{"compound": "MnLi2SiSe4", "space_group": "I-42m", "system": "(001) in-plane biaxial strain of +2.25%", "method": "r²SCANh", "largest single-site spin moment (m_max) [μ_B]": 4.509}
{"compound": "FeSr2AsO6", "space_group": "I4/m", "system": "opposite spins on successive (001) layers", "method": "r2SCAN", "largest single-site spin moment (m_max) [μ_B]": 4.022, "median energy of optical excitations [eV]": 6.672}
{"compound": "CrAs2", "space_group": "Pnnm", "method": "rSCAN", "remark": "not the ground state", "largest single-site spin moment (m_max) [μ_B]": 3.071}
{"compound": "MnZr3Sc3Sb2", "space_group": "P-62m", "method": "vdW-DF2", "remark": "doubtful: the result may owe much to the strain of another method's geometry", "largest single-site spin moment (m_max) [μ_B]": 0.027}
{"compound": "MnRb2Cl6", "space_group": "Fm-3m", "system": "up-up-down-down magnetic structure", "method": "HSE06", "largest single-site spin moment (m_max) [μ_B]": 3.251}
{"compound": "PtNiF6", "space_group": "P312", "method": "HSEsol", "largest single-site spin moment (m_max) [μ_B]": 1.783}
{"compound": "MnRaSeO6", "space_group": "P312", "system": "at 6 GPa", "method": "HSE06", "largest single-site spin moment (m_max) [μ_B]": 2.890}
{"compound": "Rb2MnF6", "space_group": "P63mc", "system": "spins ferromagnetic", "method": "r²SCAN+rVV10", "largest single-site spin moment (m_max) [μ_B]": 2.781}
{"compound": "HfZrV2Se8", "space_group": "P2/m", "system": "at 2 GPa", "method": "HSE06+D3(BJ)", "largest single-site spin moment (m_max) [μ_B]": 1.404}
{"compound": "Pt2FeNi2Si2", "space_group": "C2/m", "system": "spins 120° spiral", "method": "LDA", "largest single-site spin moment (m_max) [μ_B]": 1.297}
{"compound": "CrLaCl2F4", "space_group": "I4/mmm", "system": "opposite spins on successive (101) layers", "method": "r2SCAN", "largest single-site spin moment (m_max) [μ_B]": 2.539, "total energy with respect to the ferromagnetically initialized calculation [meV per Cr atom]": -1.24}
{"compound": "ULi2Se3", "space_group": "C2/m", "method": "r2SCAN", "largest single-site spin moment (m_max) [μ_B]": 2.127}